Computed values

Q: What does HSE06 give for the point defect Ag_Sc in ordered Sc0.125Al0.875N [No. 8] (alloy with an ordered atomic arrangement)?
A: The nearest-neighbor Ag-N distance (charge state -1) is 2.13 Å, the displacement of Ag from the lattice site in charge state -1 is 0.14 Å, the nearest-neighbor Ag-N distance (charge state -2) is 2.21 Å and the displacement of Ag from the lattice site in charge state -2 is 0.19 Å.

Q: What does HSE06 give for Ag on Si's site in β-Si3N4 [P63/m]?
A: The nearest-neighbor Ag-N distance (charge state -2) is 2.04 Å, the displacement of Ag from the lattice site in charge state -2 is 0.09 Å, the nearest-neighbor Ag-N distance (charge state -3) is 2.06 Å and the displacement of Ag from the lattice site in charge state -3 is 0.32 Å.

Q: What does r2SCAN give for the point defect Ag_Al in ordered In0.125Al0.875N [No. 8] (ordered alloy, Wyckoff position 2a, coordinated by 4 N at an average distance of 1.91 Å) (remark: this charge state isn't settled)?
A: The nearest-neighbor Ag-N distance (charge state +1) is 2.15 Å, the displacement of Ag from the lattice site in charge state +1 is 0.03 Å, the nearest-neighbor Ag-N distance (charge state 0) is 2.17 Å and the displacement of Ag from the lattice site in charge state 0 is 0.01 Å.